Simulation summary

| Formula | Case | Functional | Remark | Magnetization inside the outgoing fragment's atomic spheres at 220.3 fs [μB] | Magnetization inside the outgoing fragment's atomic spheres at 245.8 fs [μB] | Magnetization inside the outgoing fragment's atomic spheres at 272.8 fs [μB] |
|---|---|---|---|---|---|---|
| HF-dosed clean amorphous HfO₂, 0.8 HF/nm² | recoil ejection of HfF from the surface, 27.29 eV recoil of HfF as a whole along the outward surface normal, 5 Hf-O bonds to the surface, Hf 2.00 Å below the highest atom, 1.19 nm² cell, 0 K, single trajectory, departing fragment = kicked atoms plus any ligands still attached, minus any atoms that broke away | r2SCAN molecular dynamics | a learned potential made the glass | 0.00 | 0.02 | 0.06 |